Simulation summary

r2SCAN run on a-InGaZnO (In:Ga:Zn = 3:1:2), O atom (bonded to 2 In, 1 Ga and 1 Zn; 3.91 Å from the defect) at interstitial H (charge +1; as a hydroxyl; nearest metals In at 2.6 Å, In at 2.6 Å, In at 2.7 Å, Ga at 2.8 Å and Ga at 2.9 Å) (remark: such values missed their lab check; a learned potential made the glass) finished: ¹⁷O quadrupole coupling constant (C_Q) = 2.10 MHz, ηQ = 0.73
r2SCAN run on a-InGaZnO (In:Ga:Zn = 2:2:1), O atom (bonded to 1 In, 1 Ga and 1 Zn; 3.95 Å from the defect) at interstitial H (charge -1; as H on metal; nearest metals Ga at 1.8 Å, In at 1.9 Å, Ga at 2.8 Å, In at 3.1 Å and In at 3.3 Å) (remark: such values missed their lab check; a learned potential made the glass; usually not the lowest form at this charge) finished: ¹⁷O quadrupole coupling constant (C_Q) = 4.22 MHz, ηQ = 0.62
LAK on r2SCAN geometries run on amorphous In-Ga-Zn oxide (In:Ga:Zn = 3:1:1), O atom (bonded to 2 In and 1 Ga at 1.90 to 2.10 Å), defect-free, quenched sample 4 (remark: such values missed their lab check; a learned potential made the glass) finished: ¹⁷O quadrupole coupling constant (C_Q) = 4.01 MHz
r2SCAN run on amorphous In2O3, O atom (bonded to 3 In; 2.37 Å from the defect) at interstitial H (charge -1; as H on metal; nearest metals In at 1.8 Å, In at 2.0 Å, In at 2.5 Å, In at 3.3 Å and In at 3.7 Å) (remark: such values missed their lab check; a learned potential made the glass; usually not the lowest form at this charge) finished: ¹⁷O quadrupole coupling constant (C_Q) = 5.74 MHz, ηQ = 0.49
r2SCAN run on amorphous In-Zn oxide (In:Zn = 5:1), O atom (bonded to 3 In; 1.34 Å from the defect) at interstitial H (charge -1; as a hydroxyl; nearest metals In at 2.7 Å, In at 2.8 Å, In at 2.8 Å, In at 2.8 Å and In at 2.9 Å) (remark: such values missed their lab check; a learned potential made the glass; metals trap two of the electrons, and in HSE06 such forms are almost never as stable as charge +1; includes a lasting rearrangement of the glass; the sign means little, as η is near 1) finished: ¹⁷O quadrupole coupling constant (C_Q) = 1.31 MHz, ηQ = 0.96
r2SCAN with semicore states run on a-InGaZnO (In:Ga:Zn = 4:2:3), O atom (bonded to 3 In and 1 Zn at 2.10 to 2.34 Å), defect-free, quenched sample 2 (remark: such values missed their lab check; a learned potential made the glass) finished: ¹⁷O quadrupole coupling constant (C_Q) = 4.57 MHz
r2SCAN run on amorphous In-Zn oxide (In:Zn = 1:1), O atom (bonded to 1 In and 2 Zn; 3.31 Å from the defect) at an O vacancy (charge +2; the missing O was bonded to 1 In and 3 Zn; nearest metals Zn at 2.0 Å, Zn at 2.2 Å, Zn at 2.5 Å, In at 2.6 Å and Zn at 3.4 Å) (remark: such values missed their lab check; a learned potential made the glass) finished: ¹⁷O quadrupole coupling constant (C_Q) = 5.02 MHz, ηQ = 0.61
r2SCAN run on underdense amorphous InGaZnO4 of density 5.53 g/cm³, O atom (bonded to 1 In and 2 Ga; 2.57 Å from the defect) at an O vacancy holding one H (charge -1; as H on metal; the missing O was bonded to 1 In, 2 Ga and 1 Zn; nearest metals Ga at 1.8 Å, In at 2.5 Å, Ga at 2.5 Å, Zn at 2.7 Å and Zn at 2.9 Å) (remark: such values missed their lab check; a learned potential made the glass; it may ionize in a larger cell; metals trap two of the electrons, and in HSE06 such forms are almost never as stable as charge +1; includes a lasting rearrangement of the glass) finished: ¹⁷O quadrupole coupling constant (C_Q) = 5.84 MHz, ηQ = 0.24
HSE06 on r2SCAN geometries run on amorphous ternary oxide containing indium and gallium in a mole ratio of 1 to 1, O atom (bonded to 1 In and 2 Ga; 2.72 Å from the defect) at an O vacancy holding one H (charge -1; as H on metal; the missing O was bonded to 3 In; nearest metals In at 1.7 Å, In at 1.9 Å, In at 2.4 Å, Ga at 3.4 Å and In at 3.4 Å) (remark: such values missed their lab check; a learned potential made the glass; metals trap two of the electrons, and in HSE06 such forms are almost never as stable as charge +1) finished: ¹⁷O quadrupole coupling constant (C_Q) = 5.11 MHz
r2SCAN run on amorphous In-Ga-Zn oxide (In:Ga:Zn = 1:3:6), O atom (bonded to 1 In, 1 Ga and 1 Zn; 3.23 Å from the defect) at an O vacancy (charge +2; the missing O was bonded to 4 Zn; nearest metals Zn at 2.2 Å, Zn at 2.3 Å, Zn at 2.5 Å, Zn at 2.6 Å and Zn at 2.7 Å) (remark: such values missed their lab check; a learned potential made the glass) finished: ¹⁷O quadrupole coupling constant (C_Q) = 4.33 MHz, ηQ = 0.77
r2SCAN run on a-InGaZnO (In:Ga:Zn = 1:3:2), O atom (bonded to 1 Ga and 2 Zn; to 1 Ga and 3 Zn without the defect; 1.80 Å from the defect) at an O vacancy holding one H (charge +1; as H on metal; the missing O was bonded to 1 In, 1 Ga and 2 Zn; nearest metals Ga at 1.8 Å, Zn at 1.9 Å, In at 2.4 Å, Zn at 2.6 Å and Ga at 3.6 Å) (remark: such values missed their lab check; a learned potential made the glass) finished: ¹⁷O quadrupole coupling constant (C_Q) = 4.38 MHz, ηQ = 0.21
HSE06 on r2SCAN geometries run on a-InGaZnO (In:Ga:Zn = 1:1:2), O atom (bonded to 1 In, 1 Ga and 1 Zn at 1.86 to 2.19 Å), defect-free, quenched sample 4 (remark: such values missed their lab check; a learned potential made the glass; the sign means little, as η is near 1) finished: ¹⁷O quadrupole coupling constant (C_Q) = -3.34 MHz
HSE06 on r2SCAN geometries run on amorphous ternary oxide containing gallium and zinc in a mole ratio of 2 to 1, O atom (bonded to 1 Ga and 3 Zn at 1.91 to 2.10 Å), defect-free, quenched sample 1 (remark: such values missed their lab check; a learned potential made the glass; the sign means little, as η is near 1) finished: ¹⁷O quadrupole coupling constant (C_Q) = -1.37 MHz
r2SCAN with semicore states run on a-InGaZnO (In:Ga:Zn = 10:1:1), O atom (bonded to 3 In and 1 Ga at 1.86 to 2.37 Å), defect-free, quenched sample 3 (remark: such values missed their lab check; a learned potential made the glass) finished: ¹⁷O quadrupole coupling constant (C_Q) = -3.00 MHz
r2SCAN run on a-InGaZnO (In:Ga:Zn = 2:1:1), O atom (bonded to 3 In and 1 Zn; 3.00 Å from the defect) at interstitial H (charge +1; as a hydroxyl; nearest metals Ga at 2.5 Å, In at 2.6 Å, In at 2.6 Å, Zn at 2.8 Å and In at 2.9 Å) (remark: such values missed their lab check; a learned potential made the glass) finished: ¹⁷O quadrupole coupling constant (C_Q) = -2.41 MHz, ηQ = 0.34
HSE06 on r2SCAN geometries run on amorphous In-Ga-Zn oxide (In:Ga:Zn = 1:2:1), O atom (bonded to 1 In and 3 Ga at 1.91 to 2.58 Å), defect-free, quenched sample 3 (remark: such values missed their lab check; a learned potential made the glass) finished: ¹⁷O quadrupole coupling constant (C_Q) = 4.84 MHz
HSE06 on r2SCAN geometries run on a-InGaZnO (In:Ga:Zn = 1:4:1), O atom (bonded to 2 Ga and 1 Zn; 3.73 Å from the defect) at an O vacancy (charge 0; the missing O was bonded to 1 In and 1 Ga; nearest metals Ga at 1.6 Å, In at 1.7 Å, Ga at 2.8 Å, Zn at 3.0 Å and Ga at 3.7 Å) (remark: such values missed their lab check; a learned potential made the glass) finished: ¹⁷O quadrupole coupling constant (C_Q) = 5.02 MHz
r2SCAN run on amorphous ternary oxide containing indium and zinc in a mole ratio of 1 to 5, O atom (bonded to 1 In and 3 Zn at 1.97 to 2.20 Å), defect-free, quenched sample 2 (remark: such values missed their lab check; a learned potential made the glass) finished: ¹⁷O quadrupole coupling constant (C_Q) = 2.19 MHz, ηQ = 0.74
LAK on r2SCAN geometries run on a-InGaZnO (In:Ga:Zn = 1:1:4), O atom (bonded to 4 Zn; 2.85 Å from the defect) at an O vacancy holding one H (charge +1; as H on metal; the missing O was bonded to 1 In, 1 Ga and 2 Zn; nearest metals Ga at 1.9 Å, Zn at 2.0 Å, In at 2.5 Å, Zn at 2.6 Å and Zn at 3.3 Å) (remark: such values missed their lab check; a learned potential made the glass) finished: ¹⁷O quadrupole coupling constant (C_Q) = -2.42 MHz
HSE06 on r2SCAN geometries run on amorphous ternary oxide containing gallium and zinc in a mole ratio of 1 to 2, O atom (bonded to 4 Zn; 3.73 Å from the defect) at interstitial H (charge +1; as a hydroxyl; nearest metals Ga at 2.4 Å, Zn at 2.5 Å, Zn at 2.5 Å, Zn at 2.6 Å and Zn at 2.8 Å) (remark: such values missed their lab check; a learned potential made the glass; includes a lasting rearrangement of the glass; the sign means little, as η is near 1) finished: ¹⁷O quadrupole coupling constant (C_Q) = -2.90 MHz
r2SCAN with semicore states run on amorphous In-Ga-Zn oxide (In:Ga:Zn = 5:1:3), O atom (bonded to 3 In and 1 Zn at 1.96 to 2.28 Å), defect-free, quenched sample 2 (remark: such values missed their lab check; a learned potential made the glass) finished: ¹⁷O quadrupole coupling constant (C_Q) = -1.43 MHz
r2SCAN run on amorphous ternary oxide containing indium and gallium in a mole ratio of 1 to 5, O atom (bonded to 3 Ga; 3.06 Å from the defect) at an O vacancy holding one H (charge -1; as H on metal; the missing O was bonded to 3 Ga; nearest metals Ga at 2.1 Å, Ga at 2.2 Å, Ga at 2.3 Å, Ga at 3.1 Å and Ga at 3.7 Å) (remark: such values missed their lab check; a learned potential made the glass; metals trap two of the electrons, and in HSE06 such forms are almost never as stable as charge +1; includes a lasting rearrangement of the glass) finished: ¹⁷O quadrupole coupling constant (C_Q) = 5.17 MHz, ηQ = 0.45
HSE06 on r2SCAN geometries run on amorphous ternary oxide containing indium and gallium in a mole ratio of 3 to 1, O atom (of a hydroxyl; neighbours Ga at 1.86 Å (which has 4 O), In at 2.19 Å (6 O); H at 0.992 Å; 0.99 Å from the defect) at an O vacancy holding two H (charge +2; as one H on metal and a hydroxyl; the missing O was bonded to 1 In and 2 Ga; nearest metals Ga at 1.7 Å, Ga at 2.2 Å, In at 2.4 Å, In at 3.2 Å and Ga at 3.4 Å) (remark: such values missed their lab check; a learned potential made the glass; includes a lasting rearrangement of the glass; the sign means little, as η is near 1) finished: ¹⁷O quadrupole coupling constant (C_Q) = 5.52 MHz, ηQ = 0.77
r2SCAN with semicore states run on amorphous Ga2O3, O atom (bonded to 3 Ga at 1.84 to 1.98 Å), defect-free, quenched sample 4 (remark: such values missed their lab check; a learned potential made the glass) finished: ¹⁷O quadrupole coupling constant (C_Q) = 6.61 MHz